Simulation summary

harmonic transition-state theory on r2SCAN+rVV10//rev-vdW-DF2 gives CH3OH* decomposition to CH3O* + H* over Ru(0001) in the presence of coadsorbed ethylcyclopentadienyl (EtCp) at 1.9 nm⁻² (surface cell area 1.59 nm²) (remark: the same calculation in rev-vdW-DF2 missed its lab check on clean surfaces' barriers) a log10 kf(200 °C) in s⁻¹ of 7.9, a log10 kf(300 °C) in s⁻¹ of 8.6, a log10 kf(400 °C) in s⁻¹ of 9.1 and a log10 of the backward rate constant in site⁻¹ s⁻¹ at 300 °C and unit coverages of 1.7.